At the LDA level, Cd<sub>2</sub>MgTe<sub>6</sub>Zn<sub>3</sub> (Cm) (remark: doubtful: it includes the strain energy of another functional's geometry) shows a formation energy of -0.42 eV/atom.
According to r²SCAN, ordered Rb<sub>0.5</sub>Li<sub>0.5</sub>Br (P4/nmm) has an electron effective mass of 0.38 m_e.
According to r²SCAN, Ca<sub>3</sub>Mn<sub>2</sub>O<sub>5</sub> (Immm) has a density of states within about 0.4 eV of the Fermi level of 0.128 states/eV per atom, a spin polarisation near the Fermi level of 3.40 %, a highest zone-centre vibration of the computed cell of 637.4 cm⁻¹ and a largest spin moment on one atom of 3.090 μB.
According to PBEsol, Mo<sub>5</sub>Ti<sub>3</sub> (C2) has a resistivity at 300 K of 19.1 μΩ cm.
According to r²SCAN, NaS<sub>2</sub>Sc (R-3m) has a volume of 20.1 Å³/atom.
At the HSE06 level, AsSiV<sub>6</sub> (Pm-3) shows a formation energy of -0.61 eV/atom.
At the r²SCAN level, LaPdSi (I4<sub>1</sub>md) (+2.25% axial strain in the [110] direction) shows a lattice constant a of 4.313 Å, a lattice constant c of 14.58 Å, a density of 6.698 g/cm³, a mean distance to the nearest neighbour of 2.708 Å, a shortest distance from La to its first shell of neighbours of 3.204 Å and a longest distance from La to its first shell of neighbours of 3.349 Å.
According to PBEsol, Al<sub>4</sub>CuTi<sub>5</sub> (P4/mmm) has a volume of 15.4 Å³/atom.
At the r²SCAN+D3(BJ) level, Mg4Cl3FAt4 (I-42m) (remark: without LO-TO splitting) shows a highest zone-center phonon of 329 cm-1.
According to r²SCAN, AsMgPSn (I2<sub>1</sub>2<sub>1</sub>2<sub>1</sub>) has an electron effective mass of 0.13 m_e.
At the TM level, AgTiZr (I4mm) (+2% axial strain in the [100] direction) shows a density of states within about 0.2 eV of the Fermi level of 0.596 states/eV per atom, a mean Fermi velocity of 3.413 10⁵ m/s, an energy relative to the unstrained cell of 2.163 meV/atom and a uniaxial stress, positive in tension of 2.003 GPa.
At the PBEsol level, GaIn<sub>4</sub>NSb<sub>4</sub> (R3m) shows a bulk modulus of 48 GPa.
According to r²SCAN, YCuMnGe2 (I-4m2, no. 119) (under uniaxial strain of +1.5% in the [110] direction) has a mean transverse strain of -0.402 %.
According to PET-OMat-S (machine-learned potential), Cs4BaSr3Bi4 (I-42m) (+1.6% biaxial strain in the (001) plane, other dimensions held) has a lowest optical phonon at the zone centre (negative if imaginary) of 21.49 cm⁻¹.
According to MACE-MPA-0 (machine-learned potential), Sb3GaN4 (P3m1) has a formation energy of 0.40 eV/atom.
According to evGW@r²SCAN, MgTe (P42/mnm) (at 0.5 GPa) has a calculated band gap of 4.46 eV. Measurements on MgTe (phase not stated) at ambient pressure find a band gap of 3.49 eV.